According to r²SCAN on r²SCAN+rVV10 geometries, H on the O sublattice at the 180° domain boundary on (100) in polar orthorhombic HfO2 (Pca2_1, No. 29) (with the tetragonal pattern reversed and the polar layers in register, charge +1, defect at (0.25, 0.75, 0.25) of the non-polar parent's cell, 3-fold O site, one defect per 51 Å² of wall, wall moving with oxygen crossing the cation plane) (remark: not checked against measurements) has an activation energy for motion of an equal area of pristine domain wall of 0.090 eV.